Zr₄AlC₂(130) (Cmcm, #63) by DFT-r2SCAN → E_surf 1.78 J/m2
CuNi₄Se₈(211) (F4̄3m, #216) by DFT-r2SCAN → E_surf 0.50 J/m2
Rb3BiO3 (P213), (100) surface by DFT-r2SCAN → E_surf 0.32 J/m2
Ta2CuGa3 (P63/mmc), (10-11) surface by DFT-r2SCAN → E_surf 1.93 J/m2